DFT results

| Crystal | Space group | Case | Theory | Result |
|---|---|---|---|---|
| K1 O1 Tl1 | C2/m | - | r²SCAN+SOC | ni at 900 K 1.8e+16 cm^-3 |
| In2 S2 Te1 | I4₁md | - | r²SCAN and r²SCAN+rVV10 | highest polar longitudinal optical phonon frequency 324 cm^-1 |
| γ-GeSe | - | p-type transport | HSE06+SOC | thermopower at 900 K for a doping level of 1e+18 cm⁻³ -91 μV/K; thermopower at 900 K for a doping level of 1e+19 cm⁻³ -50 μV/K; thermopower at 900 K for a doping level of 1e+20 cm⁻³ 133 μV/K |
| double perovskite Ba₂NiWO₆ | - | - | PBEsol+U | position of the strongest infrared absorption band 307 cm^-1; integrated IR intensity (strongest peak) 4463 km/mol; total infrared absorption intensity 10212 km/mol; highest polar longitudinal optical phonon frequency 706 cm^-1 |